{"compound": "Zr2CoP", "space_group": "P21/m", "system": "(010) surface, 7.3 Å film", "method": "DFT-PBE", "electron work function [eV]": 3.54}
{"compound": "NiCu6", "system": "(001) film, about 8 Å thick ({311} on the underlying cubic axes)", "method": "DFT-r2SCAN", "electron work function [eV]": 4.55}
{"compound": "LuOs2Si2 (100) surface", "space_group": "I4/mmm", "system": "thickness t = 6.2 Å", "method": "DFT-PBEsol", "electron work function [eV]": 4.58}
{"compound": "lithium osmate (LiOsO3)", "space_group": "R-3c", "system": "(11-20) surface, thickness t = 7.6 Å", "method": "DFT-PBE", "electron work function [eV]": 5.31}
{"compound": "nickeline (nickel monoarsenide)", "space_group": "P6_3/mmc", "system": "(11-20) surface, thickness t = 7.3 Å", "method": "DFT-PBEsol", "electron work function [eV]": 5.00}
{"compound": "Heusler MnCo2Si", "space_group": "Fm-3m", "system": "(110) surface, 3.9 Å film", "method": "DFT-PBEsol", "electron work function [eV]": 4.73}
{"compound": "GeCSi6 (010) surface", "space_group": "Cm", "system": "thickness t = 5.5 Å", "method": "DFT-r2SCAN", "remark": "doubtful: the cells may differ in a second way, such as a distortion that only some of them made, so their differences needn't come from the stated change", "electron work function [eV]": 5.03}
{"compound": "Pt2Al3 (0001) surface", "space_group": "P-3m1", "system": "thickness t = 5.2 Å", "method": "DFT-PBEsol", "electron work function [eV]": 4.51}
{"compound": "AgAl", "system": "(11-20) slab, thickness ~9 Å, Sn replacing the outermost Al atoms", "method": "PBE+D3(BJ)", "electron work function [eV]": 3.98}
{"compound": "Pt3Se4Te2", "space_group": "P3m1", "system": "two-dimensional crystal, 1L", "method": "rev-vdW-DF2", "remark": "doubtful", "electron work function [eV]": 5.01}
{"compound": "HfTi2 (100) surface", "space_group": "C2/m", "system": "thickness t = 15.9 Å", "method": "DFT-PBE", "electron work function [eV]": 3.43}
{"compound": "CaAg (100) surface", "space_group": "Cmcm", "system": "thickness t = 8.1 Å", "method": "DFT-PBEsol", "electron work function [eV]": 2.94}
{"compound": "pyrite-type iridium dioxide (110) surface", "system": "thickness t = 3.4 Å", "method": "DFT-PBEsol", "electron work function [eV]": 5.07}
{"compound": "AuIn2Sb2 (001) surface", "space_group": "P2/c", "system": "thickness t = 8.6 Å", "method": "DFT-PBEsol", "electron work function [eV]": 4.30}
{"compound": "copper diselenide (CuSe2)", "space_group": "Pnnm", "system": "(100) surface, thickness t = 12.4 Å", "method": "DFT-PBE", "electron work function [eV]": 4.96}
{"compound": "WTa", "space_group": "Cmmm", "system": "(100) surface, 12.8 Å film", "method": "DFT-PBEsol", "electron work function [eV]": 4.08}